Computed values

Calculations on a Zn atom (bonded to 5 O; 3.62 Å from the defect) at an O vacancy holding two H (charge 0; as two H on metals; the missing O was bonded to 3 In and 1 Ga; nearest metals Ga at 1.7 Å, In at 2.1 Å, In at 2.3 Å, In at 2.6 Å and Zn at 3.4 Å) in amorphous InGaZnO4 with HSE06 on r²SCAN geometries (remark: such values missed their lab check; a learned potential made the glass) yield a ⁶⁷Zn NQCC (C_Q) of 31.9 MHz.